First-principles data

PET-MAD-S 1.6 (machine-learned potential) run on tetragonal WHf2B2 (P4/mbm) finished: Hill-averaged shear modulus G_H = 150.0 GPa, E_Hill = 358.1 GPa, C11 = 379.2 GPa, C12 = 100.0 GPa, C13 = 105.3 GPa, C33 = 375.6 GPa